DFT results

Within DFT-LDA, Pca2₁ ZrO$_2$ with 6.25% Pr on cation sites, compensated by vacancies on 1.56% of O sites (stress-free, one quasi-random Zr30Pr2O63 cell) (remark: not checked against measurements; 4f levels left out) is found to have a calculated electronic band gap (counting any defect levels) of 3.32 eV. Off-center N on the Si site in VSi$_2$ in P6$_2$22, hexagonal was studied in RPBE (remark: not checked against measurements), where its relative formation energy of N (most stable site = 0) under extreme V-rich conditions, at which a native defect forms at no energy cost equals 0.00 eV, its relative formation energy of N (most stable site = 0) under extreme Si-rich conditions, at which a native defect forms at no energy cost equals 2.23 eV and its defect formation energy relative to the lowest-energy N site, with chemical potentials halfway between their extremes equals 0.77 eV.